DFT results

Formula & Symmetry & Case & Functional & Ionisation energy [eV] \\
\hline
rutile GeO2 & P42/mnm & (100) surface, 11.1 Å film & rSCAN & 8.86 \\
Hf2SSe3 & P2_1/m & free-standing 2D crystal, 1 layer & rVV10 & 5.80 \\
CsCaInBr6 & P312 & (11-20) face, 3.6 Å film & DFT (r2SCAN) & 6.64 \\
PbHfO3 & C2/m & (1 1 0) face, 11.2 Å film & DFT (r2SCAN) & 5.24 \\